DFT results

When the reaction AsH3(g) + CH3* → AsH2* + CH4(g) (exchange with a surface group; the molecule's H atom bonds to the surface group's C atom, and the rest of the molecule stays on the surface) at a surface Ga atom on otherwise bare GaAs(110) (a neighbouring As bears H, 1.35 nm² cell) is calculated with r²SCAN+rVV10 (remark: not checked against measurements), the barrier height referenced to the adsorbed state is 1.02 eV, the ΔE‡ measured from the infinitely separated reactants is 0.31 eV and the activation energy of the reverse reaction starting from the adsorbed products is 1.44 eV.

We ran ωB97X-D3(BJ) on the TS of the protolysis TaI$_5$(g) + (CH$_3$)$_3$CNH$_2$(g) → Ta((CH$_3$)$_3$CNH)I4(g) + HI(g) (singlet path) and found that its r(H–I) for the bond being formed is 1.71 Å and its forming-bond H-I Mayer BO is 0.73.

We ran PBEsol on r²SCAN geometries on amorphous ZrO$_2$ with one added Rh atom (Fermi level at mid-gap) (remark: not checked against measurements; a learned potential made the glass) and found that its energetically favored charge state is 1 e.

We ran rev-vdW-DF2 on a bilayer of MoSiGeN4 (N-Si-N-Mo-N-Ge-N from the bottom) on MoSi2N4 in AbBcBbA BcCaCcB stacking (sites lettered from the bottom, anions in capitals, strained to a common lattice) (remark: not checked against measurements) and found that its d$_{int}$ (distance between the layers' facing atomic planes) is 2.991 Å, its Δφ (electrostatic potential in vacuum, above minus below) is -422.7 mV, its interlayer shear mode (SM) frequency for rigid layers is 17.2 cm⁻¹ and its rigid-layer LBM frequency is 31.2 cm⁻¹.

We ran HSE06 on r²SCAN geometries on an In atom (bonded to 5 O; to 6 O without the defect; 2.50 Å from the defect) at an O vacancy (charge +2; the missing O was bonded to 3 In and 1 Ga; nearest metals In at 2.4 Å, In at 2.5 Å, In at 2.5 Å, Ga at 2.5 Å and Ga at 3.2 Å) in a-In–Ga–Zn–O with cation ratio In:Ga:Zn = 1:4:1 (remark: such values missed their lab check, which had only other elements; a learned potential made the glass; includes a lasting rearrangement of the glass) and found that its ¹¹⁵In quadrupole coupling C_Q (eQV_zz/h) is 134 MHz.

We ran r2SCAN on substitutional Al neighboring substitutional S in diamond cubic elemental silicon [Fd$\bar{3}$m, no. 227] (in its lowest form at each charge) and found that its lowest principal elastic dipole moment at charge +1 and E$_F$ = E$_v$ (positive sign: defect expands the lattice) is 1.7 eV, its middle of the three eigenvalues of the elastic dipole P, charge state q = +1, Fermi level pinned at the VBM, P > 0 for expansion is 2.6 eV and its largest principal value of the elastic dipole tensor in charge state +1 with the Fermi level at the VBM (positive for lattice expansion) is 2.6 eV.

We ran r2SCAN on an O atom (of a hydroxyl; neighbours Zn at 1.99 Å (which has 4 O), In at 2.24 Å (4 O), In at 2.44 Å (6 O); H at 0.973 Å; 0.97 Å from the defect) at interstitial H (charge -1; as a hydroxyl; nearest metals Zn at 2.4 Å, In at 2.7 Å, In at 2.8 Å, In at 2.8 Å and Ga at 3.4 Å) in a-In–Ga–Zn–O with cation ratio In:Ga:Zn = 4:2:3 (remark: such values missed their lab check; a learned potential made the glass; it may ionize in a larger cell; metals trap two of the electrons, and in HSE06 such forms are almost never as stable as charge +1; includes a lasting rearrangement of the glass) and found that its C_Q (e²qQ/h) of ¹⁷O is -6.26 MHz and its η (EFG) is 0.38.

We ran transition-state theory with Eckart tunneling on PW6B95-D3(BJ)//ωB97X-D3(BJ) (ωB97X-V for some structures) on the vapor-phase abstraction reaction of (ethylbenzene)(1,3-butadiene)ruthenium with O to Ru(cyclo[C(CH$_2$CH$_2$)CHCHCHCHCH])(CH$_2$CHCHCH$_2$) + OH (PhEt: ethylbenzene) (remark: not checked against measurements; in ωB97M-V at 300 °C it's limited by collisions, so only an upper bound; overstated, as the saddle lies below the reactants; the pair may be trapped as a complex) and found that its base-10 logarithm of the limiting high-pressure rate constant k$_∞$ in cm³ molecule⁻¹ s⁻¹ at 100 °C is -9.2, its base-10 logarithm of the limiting high-pressure rate constant k$_∞$ in cm³ molecule⁻¹ s⁻¹ at 200 °C is -9.2, its base-10 logarithm of the limiting high-pressure rate constant k$_∞$ in cm³ molecule⁻¹ s⁻¹ at 300 °C is -9.2 and its base-10 logarithm of the limiting high-pressure rate constant k$_∞$ in cm³ molecule⁻¹ s⁻¹ at 400 °C is -9.1.

We ran r2SCAN on C on S's site next to F on S's site in 2H-MoS2 [P63/mmc] (2H polytype, at the measured lattice, charge -1, Cs symmetry, local vibrational mode: the 3rd highest of 4) and found that its harmonic frequency ω is 628 cm⁻¹ and its vibrational frequency in the harmonic approximation with the defect's C labelled as ¹³C rather than ¹²C is 607 cm⁻¹.

We ran rev-vdW-DF2 on the dissociation of adsorbed CH$_3$OH into adsorbed CH$_3$O and H on CH$_3$-precovered Ru(0001) (5.9 CH$_3$ per nm²) (1.02 nm² cell) (remark: this method missed its lab check on clean surfaces' barriers; any barrier to entering the layer is left out) and found that its apparent activation energy relative to the gas-phase reactant is 0.08 eV.

We ran PBE0-D3(BJ)//ωB97X-D3(BJ) on the reactant complex of the gas-phase reaction Hf(CH3O)(MeCp)2(CH3) + B(OH)(OSiH3)2 → Hf(OB(OSiH3)2)(CH3O)(MeCp)2 + CH4 (singlet; second reactant: a molecular model of boron's hydroxyl; surface modeled: silica) (remark: not checked against measurements) and found that its 298 K enthalpy referenced to the isolated reactants is -65.4 kJ/mol.

We ran RPBE//r²SCAN+rVV10 on the reaction Zr(tfac)3* + F* → ZrF(tfac)3(g) (tfac = trifluoroacetylacetonate) at the added Zr atom (originally bonded to 6 F) on β-phase ZrF$_4$(100) with a single added ZrF$_4$ unit (1.54 nm² cell) (remark: not checked against measurements; crowded by its periodic images) and found that its desorption energy of the volatile etch product is -0.91 eV.